Simulation summary

1. Al<sub>3</sub>IrHf<sub>3</sub>Ge<sub>2</sub> in P-62m, No. 189: r2SCAN meta-GGA Ir quadrupolar coupling magnitude 67.9 MHz, highest Ir NQR frequency 33.9 MHz
2. Rb<sub>8</sub>Br<sub>3</sub>Cl<sub>4</sub> in C2/m, No. 12: r2SCAN+rVV10 Rb–Cl nearest-neighbor distance 3.30 Å, Rb–Br nearest-neighbor distance 3.35 Å
3. KEr(SO4)2 in P21/c, at 300 K: r2SCAN meta-GGA lattice heat conductivity 1.0 W/m-K, monoisotopic lattice thermal conductivity 1.0 W/m-K, lattice thermal conductivity at a crystallite size of 100 nm 0.94 W/m-K, lattice contribution to the thermal diffusivity 0.49 mm²/s, heat-capacity-weighted anharmonic linewidth (% of frequency) 3.6
4. V<sub>2</sub>BaP<sub>2</sub> in I4/mmm, No. 139: r2SCAN meta-GGA Néel transition temperature 233 K, spin-wave velocity along the fastest direction 110 km/s
5. Sr5Pd3 in I4/mcm: r2SCAN meta-GGA number of interstitial electrons per formula unit 0.06
6. GaSr<sub>6</sub>N<sub>5</sub> in P6<sub>3</sub>/mcm, No. 193: r2SCAN meta-GGA effective mass of the hole polaron 5.1 m₀
7. ZnIr<sub>2</sub>MgSc<sub>4</sub> in R-3m, No. 166: r2SCAN meta-GGA Ir quadrupolar coupling magnitude 35.1 MHz, highest Ir NQR frequency 17.6 MHz
8. hexagonal La<sub>2</sub>O<sub>2</sub>S, geometry optimized with r2SCAN: G0W0 from r2SCAN, plus r2SCAN's shift by spin-orbit coupling calculated minimum direct band gap 4.88 eV
9. Na in Im-3m, No. 229: revTPSS compressional wave velocity v<sub>p</sub> 3.34 km/s, transverse sound velocity 1.67 km/s, Debye temperature (Θ<sub>D</sub>) 154 K [experimental value: longitudinal speed of sound = 3200 m/s (bcc), transverse speed of sound = 1620 m/s, or 1.62 km/s, Debye temperature = 159 K (calorimetric, specific heat)]
10. CoNi<sub>5</sub>Se<sub>8</sub> in F-43m, No. 216: r2SCAN meta-GGA mean spins by Hirshfeld partitioning (Co) 1.87 μB
11. AlPtIrMn in I-4m2, No. 119: r2SCAN meta-GGA Ir quadrupolar coupling magnitude 313 MHz, highest Ir NQR frequency 156 MHz, principal component of the electric field gradient at the platinum site 18.3 ×10²¹ V/m², (V<sub>xx</sub> − V<sub>yy</sub>)/V<sub>zz</sub> at the Pt site 0.00
12. BaGa4O7 in Pmn21, La on Ba's site, in the growth that favours it most: r2SCAN with HSE06 band edges formation energy at the VBM for charge state +1 -2.63 eV, formation energy at the VBM for charge state 0 1.92 eV, formation energy at the VBM for charge state -1 6.50 eV
13. BeP<sub>2</sub> in P4<sub>1</sub>2<sub>1</sub>2, No. 92: HSE06+SOC ratio of electrical conductivity to relaxation time at 900 K without doping 2.3e-05 ×10¹⁸ per Ω m s
14. SrCu<sub>2</sub>B<sub>2</sub>O<sub>6</sub> in I-42m, No. 121, evaluated at temperature T = 300 K: r2SCAN meta-GGA percent of heat-carrying phonon scattering due to four-phonon processes 28, percentage of lattice thermal conductivity from wave-like tunnelling 26
15. Fe2SeS in P4mm: HSE06 hybrid DFT calculated minimum direct band gap 2.17 eV
16. Ga<sub>2</sub>AuPd in C2/m, No. 12: r2SCAN meta-GGA principal component of the electric field gradient at the gold site -31.9 ×10²¹ V/m², (V<sub>xx</sub> − V<sub>yy</sub>)/V<sub>zz</sub> at the Au site 0.72
17. RuNiLaP<sub>2</sub> in I-4m2, No. 119: r2SCAN+SOC m<sub>orb</sub>(La) for M ∥ c -0.009 μB, m<sub>orb</sub>(Ni) for M ∥ c 0.007 μB
18. Ti3V2W(PO4)6 in R3: r2SCAN+U shifted to the HSE06 gap direct-transition absorption coefficient α(589 nm) 3.5 per μm
19. Al<sub>2</sub>MgO<sub>4</sub> spinel in Fd-3m, No. 227, substitutional vanadium impurity at the Mg site: r2SCAN with HSE06 band edges PL FWHM (300 K, electron capture, initial charge +2) 0.85 eV
20. TaPd6Au in P4/mmm: r2SCAN meta-GGA principal component of the electric field gradient at the gold site 4.19 ×10²¹ V/m², (V<sub>xx</sub> − V<sub>yy</sub>)/V<sub>zz</sub> at the Au site 0.00
21. SnO<sub>5</sub>S in C2/c, No. 15: r2SCAN meta-GGA rms vibrational amplitude of tin along a single axis at T = 298 K 0.076 Å, rms vibrational amplitude of sulfur along a single axis at T = 298 K 0.078 Å, rms vibrational amplitude of oxygen along a single axis at T = 298 K 0.111 Å
22. Cu3AsO6 in C2/c: r2SCAN meta-GGA As–O nearest-neighbor distance 1.81 Å, Cu–O nearest-neighbor distance 1.94 Å
23. FeHf<sub>4</sub>Si in P4/mcc, No. 124: r2SCAN meta-GGA mean spins by Hirshfeld partitioning (Fe) 1.86 μB
24. ZnLa<sub>2</sub>Ge in P2<sub>1</sub>/m, No. 11: r2SCAN meta-GGA E<sub>form</sub> -0.67 eV atom⁻¹